Simulation summary

[r2SCAN meta-GGA] GaAl3O6 [Pc]: bulk modulus = 250 GPa